DFT results

| crystal | space group | system | theory | remark | enthalpy of formation [eV per atom] |
|---|---|---|---|---|---|
| C6H12N2O4Sn | C2/c | - | PBEsol | doubtful: it includes the strain energy of another functional's geometry | -0.50 |
| BaSnS3 | Cmcm | - | r2SCAN+SOC | - | -1.27 |
| Cd4SeSPo2 | Aem2 | - | HSE06 | - | -0.57 |
| NiCoAl2 | P4/mmm | - | SevenNet-l3i5 (machine-learned potential) | - | -0.67 |
| RuNi2AgCu4 | R-3m | - | BEEF-vdW | doubtful: it includes the strain energy of another functional's geometry | 0.25 |
| SrPt2Zn3 | Cmcm | - | r2SCAN | - | -0.67 |
| CoAl6 | R-3m | FM | PBEsol | - | -0.10 |
| NiCo3Si8 | Cmmm | - | LAK | doubtful: it includes the strain energy of another functional's geometry | -0.21 |